- Te-doped 4H-SiC (P6₃mc, 1.0×10²¹ cm⁻³, 2.08% of C sites substituted), periodic array of neutral dopants, site beside 4 Si (hexagonal), at the undoped r2SCAN lattice, site symmetry m, no spin-orbit coupling: r²SCAN (remark: not checked against measurements; another form is close in energy, and other methods may prefer it; the conduction band edge is ill-defined) shift on doping of the lowest level into which the conduction band edge splits -1.037 eV, spectral weight of the lowest level into which the conduction band edge splits 15 %, shift on doping of the second-lowest level into which the conduction band edge splits -0.145 eV, spectral weight of the second-lowest level into which the conduction band edge splits 14 %, shift on doping of the third-lowest level into which the conduction band edge splits -0.032 eV, spectral weight of the third-lowest level into which the conduction band edge splits 54 %
- GaN (space group P63mc) doped with 2.7×10²¹ cm⁻³ O (6.25% of the N sublattice), periodic array of neutral dopants, at the undoped r2SCAN lattice, no spin-orbit coupling: r²SCAN (remark: not checked against measurements) shift on doping of the lowest level into which the conduction band edge splits -0.423 eV, spectral weight of the lowest level into which the conduction band edge splits 91 %, shift on doping of the second-lowest level into which the conduction band edge splits 1.423 eV, spectral weight of the second-lowest level into which the conduction band edge splits 8 %